Simulation summary

| Compound | Symmetry | System | Functional | Remark | Result |
|---|---|---|---|---|---|
| gaseous Mn(EtCp)(OH) | - | name: (ethylcyclopentadienyl)(hydroxo)manganese | r2SCAN-D4//ωB97X-D3(BJ) | not checked against measurements | vertical IP 7.34 eV; IE_ad 7.01 eV; vertical electron affinity EA_v 0.11 eV; adiabatic electron affinity EA_ad 0.33 eV; vertical photodetachment energy of the anion 0.56 eV |
| OH-terminated amorphous InGaZnO4 (6.9 OH nm⁻²) | - | N atom (in C4H13N2OTi; bonded to 2 C and Ti, and to Ga of the surface) of the adsorbed product of the step O-Ti(NMe2)3* + H2O → O-Ti(NMe2)2(OH)* + HNMe2 (earlier: Ti(NMe2)4 binds at O-H and loses NMe2 as HNMe2), coverage = 0.86/nm2 | r2SCAN+rVV10 | one small patch, and a learned potential made the glass; the surface is metastable, as it has a lower form; the product may have lower forms | N–C bond length 1.47 Å; N–Ti bond length 2.19 Å; adsorbate–surface N–Ga bond length 1.95 Å; height above the topmost non-hydrogen atom of the adsorbate-free surface 0.7 Å |
| reaction CH3OH* → CH2OH* + H* on Ru(0001) precovered with 0.6 p-cymene per nm² | - | 1.59 nm² cell, cymene: p-cymene | harmonic transition-state theory on rev-vdW-DF2 | this method missed its lab check on clean surfaces' barriers | log10 of the forward rate constant in s⁻¹ at 200 °C 6.5; log10 of the forward rate constant in s⁻¹ at 300 °C 7.5; log10 of the forward rate constant in s⁻¹ at 400 °C 8.2; common logarithm of the rate constant of the back reaction in s⁻¹ per site, at 300 °C and unit coverages 5.1 |
| RP-structured Ba4Hf3O10 | - | (001) film at +2% biaxial strain, space group Cmce, the ideal Ruddlesden-Popper cell's axes a ≤ b, single domain at 0 K and fixed strain | GGA-PBEsol | not checked against measurements; functionals give different space groups | smallest eigenvalue of the static dielectric tensor 23.2; second-largest principal static dielectric constant 67.1; static relative permittivity εr (maximum principal value) 82.4 |
| tantalum heminitride | P-3m1 | random distribution of Cu on the Ta sublattice, defect-to-lattice-site ratio 12.1:100, corresponding to 18% of the tantalum positions | GGA-PBEsol | - | root-mean-square displacement of atoms from their ideal lattice positions 0.18 Å; maximum principal strain across cells, referenced to the volume-matched perfect crystal, with an uncertainty of up to 2 percentage points 2.5 % |
| reaction IrF6* + Si* → IrF5* + SiF* on Si-terminated IrSi(011) (axes b < a < c) precovered with 7.6 Si per nm² | - | lateral cell area: 1.57 nm² | r2SCAN+rVV10//rev-vdW-DF2 | the same calculation in rev-vdW-DF2 missed its lab check on clean surfaces' barriers; the surface itself rearranges; the clean surface's value is doubtful; only an estimate, as no saddle converged; it binds differently on the clean surface; the top lies below the separated reactants or products | ΔEa,app (covered − clean), with gas-phase reference states -2.26 eV |
| TiSi2 | Cmcm | free-standing 1.58 nm thick (010) film, 11 atomic layers, both faces Si-terminated and cut 1.99 Å above the next Ti layer | r2SCAN meta-GGA | - | optimized spacing between layers 1 and 2, counted from the top surface 2.109 Å; optimized spacing between layers 2 and 3, counted from the top surface 0.460 Å; optimized spacing between layers 3 and 4, counted from the top surface 1.637 Å |
| fluorinated ZnO(10-10) surface of wurtzite, 11.9 F per nm² | - | C atom (bonded to 3 H and N; one of 2 alike) of intact adsorbed SiMe3(NMe2), coverage = 0.75/nm2 | HSE06 ΔSCF on r2SCAN+rVV10 geometries | its lab check passed, but had no case like this; the surface is metastable, as it has a lower form; a bond of the surface opens | C 1s BE (vs. E_vac of the adsorbate-free surface, one-point calibration to experiment) 292.37 eV |